{"formula": "cubic NaF(100)/zinc-blende BN(100) interface", "xc": "r2SCAN+rVV10", "work of separation W_sep [J/m^2]": 0.674, "smallest cross-interface atomic separation [Å]": 1.50, "dipole potential step across the interface [eV]": -2.62}
{"formula": "W(110)/Al-terminated 312 MAX-type Ti3AlC2(0001)", "xc": "r2SCAN+rVV10", "work of separation W_sep [J/m^2]": 4.32, "Wad (capped at 2γ_metal) [J/m^2]": 4.32, "contact angle θ [°]": 84.0, "separation between the metal and substrate slabs [Å]": 2.20}
{"formula": "Fm-3m SrS(100) on P63/mmc SrCuAs(10-10)", "xc": "r2SCAN+rVV10", "work of separation W_sep [J/m^2]": 0.846, "smallest cross-interface atomic separation [Å]": 2.21, "dipole potential step across the interface [eV]": -0.973}
{"formula": "trigonal SnS2(0001)/tetragonal BiOF(001) interface", "xc": "r2SCAN+rVV10", "work of separation W_sep [J/m^2]": 0.291, "smallest cross-interface atomic separation [Å]": 2.97, "dipole potential step across the interface [eV]": -0.0107}
{"formula": "monoclinic Y2SiO5(11-1)/rhombohedral Al2O3(0001) interface", "xc": "r2SCAN+rVV10", "work of separation W_sep [J/m^2]": 1.94, "smallest cross-interface atomic separation [Å]": 1.72, "dipole potential step across the interface [eV]": -0.634}
{"formula": "P4/nmm BiOCl(001) on C2/m As2Te3(001), fit 2", "xc": "r2SCAN+rVV10", "work of separation W_sep [J/m^2]": 0.251, "smallest cross-interface atomic separation [Å]": 3.34, "dipole potential step across the interface [eV]": 0.0797}
{"formula": "monoclinic InGa3N4(010) [wurtzite (11-20)]/tetragonal AlInAs2(100) [zincblende (110)] interface", "xc": "r2SCAN+rVV10", "work of separation W_sep [J/m^2]": 1.50, "smallest cross-interface atomic separation [Å]": 1.83, "dipole potential step across the interface [eV]": -0.314}
{"formula": "Ir(001)/orthorhombic perovskite-type LaScO3(100)", "xc": "r2SCAN+rVV10", "remark": "this method failed a lab check: a work of adhesion's change between two substrates", "work of separation W_sep [J/m^2]": 2.14, "Wad (capped at 2γ_metal) [J/m^2]": 2.14, "contact angle θ [°]": 113}
{"formula": "P63mc ZnO(10-10) on Pmc21 AlInN2(010) [wurtzite (10-10)]", "xc": "r2SCAN+rVV10", "work of separation W_sep [J/m^2]": 3.03, "smallest cross-interface atomic separation [Å]": 1.98, "dipole potential step across the interface [eV]": 0.316}
{"formula": "cubic Co2MnSi(110)/orthorhombic CaSnO3(100) interface", "xc": "r2SCAN+rVV10", "remark": "this method failed a lab check: work of separation", "work of separation W_sep [J/m^2]": 1.84}
{"formula": "cubic NaCl(110)/ilmenite-type CaSnO3(01-12) interface, fit 4", "xc": "r2SCAN+rVV10", "work of separation W_sep [J/m^2]": 0.844, "smallest cross-interface atomic separation [Å]": 2.24, "dipole potential step across the interface [eV]": 0.129}
{"formula": "orthorhombic ZrGe2(021)/trigonal Ag2BaS2(0001) interface", "xc": "r2SCAN+rVV10", "remark": "this method failed a lab check: work of separation", "work of separation W_sep [J/m^2]": 0.948}
{"formula": "hexagonal NbN(10-10)/cubic CuI(110) interface", "xc": "r2SCAN+rVV10", "remark": "this method failed a lab check: work of separation", "work of separation W_sep [J/m^2]": 0.631}
{"formula": "trigonal Li2ZrF6(10-10)/rhombohedral Al2O3(01-12) interface", "xc": "r2SCAN+rVV10", "work of separation W_sep [J/m^2]": 1.44, "smallest cross-interface atomic separation [Å]": 1.93, "dipole potential step across the interface [eV]": -1.52}
{"formula": "cubic ZnS(111)A/low-BaSi2O5(100) interface", "xc": "r2SCAN+rVV10", "work of separation W_sep [J/m^2]": 0.490, "smallest cross-interface atomic separation [Å]": 2.01, "dipole potential step across the interface [eV]": 2.21}
{"formula": "cubic BaS(100)/B1 MgO(100) interface", "xc": "r2SCAN+rVV10", "work of separation W_sep [J/m^2]": 0.457, "smallest cross-interface atomic separation [Å]": 2.85, "dipole potential step across the interface [eV]": -0.183}
{"formula": "rhombohedral YOF(0001)/hexagonal WSe2(0001) interface", "xc": "r2SCAN+rVV10", "work of separation W_sep [J/m^2]": 0.284, "smallest cross-interface atomic separation [Å]": 3.10, "dipole potential step across the interface [eV]": -0.0392}
{"formula": "face-centered cubic Pt(110)/tetragonal Ti5Si4(101) interface", "xc": "r2SCAN+rVV10", "work of separation W_sep [J/m^2]": 5.71, "smallest cross-interface atomic separation [Å]": 2.29, "junction contact potential [eV]": 1.05}
{"formula": "trigonal SiO2(10-10)/α-GaF3(01-12) interface", "xc": "r2SCAN+rVV10", "work of separation W_sep [J/m^2]": 3.01, "smallest cross-interface atomic separation [Å]": 1.65, "dipole potential step across the interface [eV]": 1.12}
{"formula": "Fm-3m SrSe(100) on P-3m1 Ag2BaS2(0001)", "xc": "r2SCAN+rVV10", "work of separation W_sep [J/m^2]": 0.698, "smallest cross-interface atomic separation [Å]": 2.70, "dipole potential step across the interface [eV]": -0.740}
{"formula": "body-centered cubic W(100)/chalcopyrite CuAlTe2(001) interface", "xc": "r2SCAN+rVV10", "remark": "this method failed a lab check: work of separation", "work of separation W_sep [J/m^2]": 2.78}
{"formula": "inverse perovskite Ti3AlN(110)/rhombohedral BaTiF6(01-12) interface", "xc": "r2SCAN+rVV10", "remark": "this method failed a lab check: work of separation", "work of separation W_sep [J/m^2]": 2.09}
{"formula": "Fm-3m PbS(100) on Fm-3m GeTe(100), fit 2", "xc": "r2SCAN+rVV10", "work of separation W_sep [J/m^2]": 0.455, "smallest cross-interface atomic separation [Å]": 2.48, "dipole potential step across the interface [eV]": -0.571}
{"formula": "trigonal Si3N4(10-10)/orthorhombic AlGaN2(100) [wurtzite (11-20)] interface", "xc": "r2SCAN+rVV10", "work of separation W_sep [J/m^2]": 2.46, "smallest cross-interface atomic separation [Å]": 1.51, "dipole potential step across the interface [eV]": 2.24}